Computed values

[r²SCAN] LiSr2RuO6 (Fm-3m), neutral Ru-on-Li antisite, 40-atom cell: DOS near E_F (about ±0.4 eV) = 0.572 states/eV per atom
[r²SCAN+D3(BJ)+SOC] Pt5Cu6Zn intermetallic (Immm): DOS near E_F (about ±0.4 eV) = 0.590 states/eV per atom
[r²SCAN+D3(BJ)-ATM] W2Al5 (P4/mbm): DOS near E_F (about ±0.4 eV) = 0.410 states/eV per atom
[r²SCAN] WPtCu intermetallic (P4/nmm), neutral platinum-site vacancy, 54-atom cell: DOS near E_F (about ±0.4 eV) = 0.403 states/eV per atom